Simulation summary

Calculations on AuO₂F₆ [P1̄, no. 2] (at a pressure of 1 GPa) with vdW-DF-C09 yield a largest on-site spin moment of 0.502 μ_B.
With MS1, we obtain for RuNaF₆ [R3̄, no. 148] ((0001) plane strained biaxially by +0.5%) a largest on-site spin moment of 2.170 μ_B, a total energy per atom referenced to zero strain of -0.185 meV/atom and an average of the two in-plane principal stresses (tension taken as positive) of 0.045 GPa.
Calculations on SnMnIn₂S₄ [I4̄2m, no. 121] with N12 yield a largest on-site spin moment of 4.040 μ_B.
Calculations on MnBaSO [P2₁/m, no. 11] ((010) plane strained biaxially by +2%) with N12-SX yield a largest on-site spin moment of 4.186 μ_B.
Calculations on Sn₂VTiO₈ [Immm, no. 71] with r²SCAN+D3(BJ)-ATM yield a largest on-site spin moment of 0.874 μ_B.
With SCAN, we obtain for MoCs₂Br₅ [P4/mmm, no. 123] (remark: not the ground state) a largest on-site spin moment of 2.566 μ_B.
Calculations on MnFr₂I₂Cl₄ [I4/mmm, no. 139] ((001) plane strained biaxially by +0.5%) with HSEsol yield a largest on-site spin moment of 3.658 μ_B, a total energy per atom referenced to zero strain of -37.43 meV/atom and an average of the two in-plane principal stresses (tension taken as positive) of 0.120 GPa.
Calculations on EuAgSF [P4/nmm] with LDA+U yield a largest on-site spin moment of 6.740 μ_B.